DFT results

DFT (LDA) run on B₄N₃P (P3m1, #156) finished: calculated energy gap = 0.0 eV
DFT (r2SCAN) run on Al4P3As (Cm) finished: smallest interatomic separation = 2.361 angstrom
DFT (LDA) run on LaNi₂Si (R-3m, #166) (remark: doubtful: it includes the strain energy of another functional's geometry) finished: formation enthalpy = -0.7 eV per atom
DFT (PBEsol) run on YScO3 (R3c) finished: calculated widest DOS gap near the Fermi level E_F = 4.548 eV, calculated electronic gap between occupied and empty levels = 4.548 eV [experiment: YScO3 (amorphous): band gap = 6.0 eV (film)]
DFT (r2SCAN) run on Li₄AlGa₃O₈ (P1, #1) finished: density ρ = 3.844 g/cm³, average nearest-neighbour interatomic distance = 1.853 angstrom, cell parameter a = 4.980 angstrom, unit-cell edge length b = 5.368 angstrom, lattice parameter c = 6.333 angstrom, mean separation ⟨d⟩ between gallium and its 4 closest neighbors = 1.855 angstrom
DFT (PBEsol) run on SiGe₅N₈ (R-3m, #166) finished: volume = 10 Å3/atom
DFT (PBEsol) run on AgAu₂ (010) (Immm, #71), 10.2 Å slab finished: WF = 4.9 eV
DFT (r2SCAN) run on antifluorite K2O (Fm-3m) finished: cell parameter a = 6.372 angstrom [experiment: a = 6.45 Å (anti-fluorite, 298 K)]
PET-OMAD-S (machine-learned potential) run on NiAs-type NiTe (P63/mmc), neutral Ni vacancy, under +0.5% of biaxial strain in the (0001) plane, 32-atom cell, Te-rich finished: formation enthalpy = -0.4 eV
DFT (PBE) run on HfTiN2 (Pmmn), (010) surface, 8.8 Å film (remark: doubtful: it includes the strain energy of another functional's geometry) finished: surface energy = 1.3 J/m^2
DFT (LDA) run on rutile vanadium(IV) oxide (100), 11.5 Å slab (remark: doubtful: it includes the strain energy of another functional's geometry) finished: surface energy = 1.1 J/m^2
PET-OMat-S (machine-learned potential) run on C15 MgZn₂, neutral Zn vacancy defect, 24-atom supercell, Mg-rich conditions finished: formation enthalpy = 0.2 eV